Calculated properties

LDA run on MoSeTe in P-3m1, no. 164, Br(Te) center, +1.2% biaxial strain in the (0001) plane (indexed on the ordered cell), 1 in 8 (remark: doubtful) finished: net spin magnetisation per cell = 0.274 μ_B, largest on-site spin moment = 0.079 μ_B
LAK run on ScBiAl2O6 in R3, no. 146, V(Sc)⁰ center, 40-atom supercell finished: net spin magnetisation per cell = 2.998 μ_B, largest on-site spin moment = 0.246 μ_B
GGA-PBE run on ordered Ge0.5Si0.5O2 in I-4, no. 82, In(Si) center, on 1 of 5 sublattice sites finished: net spin magnetisation per cell = 1 μ_B, largest on-site spin moment = 0.110 μ_B
PW91 run on zinc-blende GaP in F-43m, no. 216, H(i)⁰ center, 32-atom supercell finished: net spin magnetisation per cell = 0.917 μ_B, largest on-site spin moment = 0.107 μ_B
r²SCAN run on InAl5N6 in Cm, neutral N vacancy (site 6 of 6), 36-atom cell finished: net spin magnetisation per cell = 1 μ_B, largest on-site spin moment = 0.086 μ_B
LDA run on MgZn2Te3 in P-4m2, no. 115, V(Zn)⁰ center (site 1 of 2), 24-atom supercell (remark: doubtful) finished: net spin magnetisation per cell = 0.163 μ_B, largest on-site spin moment = 0.066 μ_B
GGA-PBE run on Na3BN2 in P21/c, neutral B interstitial, 24-atom cell finished: net spin magnetisation per cell = 1 μ_B, largest on-site spin moment = 0.143 μ_B
HSEsol run on ordered Ga0.5Al0.5As in P3m1, no. 156, Ge(Al) center (site 2 of 3), x_Ge = 8.33% (remark: doubtful) finished: net spin magnetisation per cell = 0.495 μ_B, largest on-site spin moment = 0.077 μ_B
GGA-PBE run on spinel CdAl2O4 in Fd-3m, no. 227, V(Al)⁰ center, 28-atom supercell finished: net spin magnetisation per cell = 3 μ_B, largest on-site spin moment = 0.362 μ_B
GGA-PBEsol run on InGa2N3 in P3m1, no. 156, Mg(Ga) center (site 2 of 4), x_Mg = 25% (remark: doubtful) finished: net spin magnetisation per cell = 0.490 μ_B, largest on-site spin moment = 0.387 μ_B
GGA-PBE run on LiC in Immm, no. 71, B(C) center, -1.5% (100) epitaxial strain, dopant fraction 1/16 finished: net spin magnetisation per cell = 1 μ_B
mBJ run on LiZnSb in F-43m, no. 216, Sn(Sb) center, on 1 of 8 sublattice sites (remark: doubtful) finished: net spin magnetisation per cell = 0.404 μ_B, largest on-site spin moment = 0.079 μ_B
r²SCAN run on Ga3AlN3P in Cm, no. 8, Zn(Ga) center (site 3 of 3), x_Zn = 5.56% (remark: doubtful) finished: net spin magnetisation per cell = 0.333 μ_B, largest on-site spin moment = 0.054 μ_B
r2SCAN+rVV10 run on W3MoSe4Te4 in Pm, no. 6, V(Te)⁰ center (site 2 of 4), 24-atom supercell finished: net spin magnetisation per cell = 0.000 μ_B, largest on-site spin moment = 0.000 μ_B
mBJ run on RbCuO in I4/mmm, no. 139, N(O) center, x_N = 25% finished: net spin magnetisation per cell = 1 μ_B, largest on-site spin moment = 0.468 μ_B
RPBE run on ordered Mg0.5Zn0.5O in R-3m, no. 166, N(O) center, biaxially strained by +2.4% in the (0001) plane ({111} in cubic notation), substituted fraction 1/14 finished: net spin magnetisation per cell = 1 μ_B, largest on-site spin moment = 0.461 μ_B
RPBE run on Si2GeN4 in P21/m, C substituting for N (site 2 of 4), 1 in 16 finished: net spin magnetisation per cell = 1 μ_B, largest on-site spin moment = 0.725 μ_B
GGA-PBEsol run on rhombohedral LaOF, Cu(i)⁰ center, 24-atom supercell finished: net spin magnetisation per cell = 1 μ_B, largest on-site spin moment = 0.207 μ_B
GGA-PBEsol run on Ag5PS4Cl2 in Amm2, no. 38, Br(S) center (4-fold site), on 1 of 12 sublattice sites (remark: doubtful) finished: net spin magnetisation per cell = 1 μ_B
r2SCAN+D3(BJ) run on KBe2BO3F2 in R32, neutral K vacancy, 36-atom cell finished: net spin magnetisation per cell = 1 μ_B, largest on-site spin moment = 0.123 μ_B
HSE run on 2H-WSe2, H(i)⁰ center, +0.8% biaxial strain in the (0001) plane, 24-atom supercell (remark: doubtful) finished: net spin magnetisation per cell = 0.500 μ_B, largest on-site spin moment = 0.110 μ_B
GGA-PBEsol run on CdHg5S5Se in P3m1, no. 156, Bi(S) center (site 2 of 5), x_Bi = 6.67% (remark: doubtful: the moment doesn't fit the electron count, so bands are partly filled on this k-mesh) finished: net spin magnetisation per cell = 0.778 μ_B, largest on-site spin moment = 0.192 μ_B
GGA-PBE run on WO3 in Cmcm, no. 63, H(i)⁰ center, 32-atom supercell finished: net spin magnetisation per cell = 1 μ_B, largest on-site spin moment = 0.810 μ_B
r²SCAN run on zinc-blende GaAs in F-43m, no. 216, As(i)⁰ center, 32-atom supercell (remark: doubtful) finished: net spin magnetisation per cell = 0.926 μ_B